Computed values

compound & case & theory & remark & result \\
\hline
aminated monoclinic HfO$_2$(001) with bridging NH$_2$ and OH densities of 3.8 and 3.8 nm⁻² & etch step *Hf + *OH + HCl(g) → *Hf-Cl + H2O(g) (HCl turning OH into H2O), 1.06 nm² cell & HSE06-D3(BJ)//r²SCAN+rVV10 & not checked against measurements; other bonds change too; the surface is metastable, as it has a lower form & transition-state energy relative to the adsorbed products 1.28 eV; E$_a$,overall (largest rise from any state to a later one, incl. desorption) 2.07 eV \\
Co–ring bond cleavage in Co(cyclo[CCHCHCHCH])(CO)$_2$* on Co(0001) to give adsorbed Co(CO)$_2$ and adsorbed cyclo[CCHCHCHCH] & - & rev-vdW-DF2 & this method puts whole depositions too far uphill & reaction energy for separately adsorbed reactants and products 0.64 eV \\